Within r²SCAN, MgY2ZrN4 [I-42m, No. 121] (constrained to the MgIn2ZrN4 lattice) is found to have a static permittivity of 10.7. Within GFN1-xTB (tight binding), ordered GaP0.8As0.2 [I-4, No. 82] is found to have a bulk modulus of 67 GPa. CsAg [Pm-3m, No. 221] was studied in GGA-PBEsol (remark: without LO-TO splitting), where its top optical phonon equals 64 cm⁻¹. Ti2CoAl3 [R-3m, No. 166] (constrained to the Ti2AgAl3 lattice) was studied in PBEsol+SOC, where its density of states within about 0.2 eV of the Fermi level equals 1.178 states/eV per atom. LaAuSe2 [C2/m] (-2% biaxial strain in the (001) plane) was studied in r²SCAN, where its energy relative to the unstrained cell equals 4.219 meV/atom and its mean in-plane stress, positive in tension equals -1.099 GPa. Ca2Zn2SiAl [P-6m2, No. 187] was studied in GGA-PBEsol, where its elastic constant C33 equals 45.13 GPa, its elastic constant C44 equals 43.17 GPa, its Drude plasma energy (mean over directions) equals 4.263 eV, its Drude plasma energy (in the basal plane) equals 3.915 eV, its Drude plasma energy (along c) equals 4.887 eV and its resistivity times mean free path, ρλ (mean over directions) equals 15.21 10⁻¹⁶ Ω m². LaGeN2F [Cmcm] was studied in GGA-PBEsol, where its volume equals 15.3 Å³ per atom. Within GGA-PBEsol, K3TaSeTe3 [R3m, No. 160] is found to have a mean electron mass of 0.95 electron masses.